Simulation summary

AuZn2LuTe4 (R3m)
functional: r²SCAN+rVV10
net spin moment: 0.00 Bohr magnetons per atom

MgGa2Te2 (I41/amd)
functional: r²SCAN+rVV10
net spin moment: 0.00 Bohr magnetons per atom

Cs$_{3}$AsTe$_{4}$ (Pnma, No. 62)
functional: r²SCANh
net spin moment: 0.00 Bohr magnetons per atom

breyite (monocalcium silicate) (P$\bar{1}$, No. 2)
functional: DFT-r2SCAN
net spin moment: 0.00 Bohr magnetons per atom

scandium zirconium nitride (Sc$_{3}$ZrN$_{3}$) (Cm, No. 8)
functional: DFT-PBEsol
net spin moment: 0.00 Bohr magnetons per atom

mercury nickel manganese oxide (HgNiMn$_{2}$O$_{6}$) (Cmcm, No. 63)
functional: r²SCAN+U
net spin moment: 0.00 Bohr magnetons per atom

Cs$_{3}$Hf$_{3}$Ge$_{3}$SbO$_{16}$ (R3m, No. 160)
functional: r²SCANh
net spin moment: 0.00 Bohr magnetons per atom

RnF$_{2}$ (radon(II) fluoride) (P6$_{3}$/mmc, No. 194)
functional: HSE06+D3
net spin moment: 0.00 Bohr magnetons per atom